r²SCAN run on LaCu4P3 in P4/nmm, Cu and La on each other's sites, charge: 0 finished: energy to exchange two nearby atoms = 4.79 eV
r2SCAN+rVV10 run on barium iron selenide (BaFe2Se3) in Pmc2_1, no. 26, (010) facet, outermost layer Se, subsurface Se and 2 Fe finished: outer atoms move out from slab middle (Se) = -0.29 Å
HSE run on Sr(SCN)2 in C2/c, interstitial H finished: transition level above valence band (+1/0) = 2.39 eV, transition level below conduction band (+1/0) = 2.62 eV, transition level above valence band (0/-1) = 2.49 eV, transition level below conduction band (0/-1) = 2.52 eV
r2SCAN+rVV10 run on FeSn2(CN)6 in P-3 finished: layer ionisation energy = 5.72 eV, layer electron affinity = 1.54 eV, layer thickness between outermost nuclei = 5.98 Å, layer strain when freed = 2.7 %, layer spacing in the crystal = 5.22 Å, shortest contact between layers = 3.07 Å
HSE run on marcasite LiO2(010), outermost layer O, subsurface Li, from the bulk band edges finished: electron affinity = 4.49 eV
r²SCAN run on Ba5SrO6 in C2/m, self-trapped hole finished: trapping energy = 0.25 eV, level above valence band = 0.85 eV, distortion energy = 0.60 eV
r2SCAN with HSE06 band edges run on Na3ScF6 in P21/c, interstitial Sc finished: transition level above valence band (0/-1) = 8.82 eV, transition level below conduction band (0/-1) = 0.51 eV
r²SCAN run on CaCu0.5Au0.5In2 in Cmcm, no. 63, random substitutional alloy finished: volume = 22.9 Å³/atom